Calculated properties

HgNO₂ [P2₁/c] was studied in r²SCAN+rVV10 shifted to the HSE06 gap, where its refractive index at 589 nm at 30° to the c axis equals 1.87, its b-axis refractive index at 589 nm equals 2.32 and its 589 nm refractive index along an indicatrix axis inclined at 48° to a equals 2.37.